Calculated properties

We ran r²SCAN+rVV10 on GeV2O7 [P21/c] and found that its ρ_calc is 3.25 g/cm^3, its ΔE vs. competing phases is 42 meV per atom and its atomisation energy per atom is 5.67 eV per atom. We ran r²SCAN+rVV10 on Zn2In2Se5 [Pc] and found that its ρ_calc is 5.51 g/cm^3, its ΔE vs. competing phases is 10 meV per atom and its atomisation energy per atom is 3.21 eV per atom. We ran DFT (r2SCAN) on Ba3Zn3N4 [Cm] (no spin) and found that its ρ_calc is 5.36 g/cm^3 and its atomisation energy per atom is 3.34 eV per atom. We ran DFT (r2SCAN) on BaCaS2 [P-3m1] and found that its ρ_calc is 3.60 g/cm^3, its ΔE vs. competing phases is 58 meV per atom and its atomisation energy per atom is 4.89 eV per atom.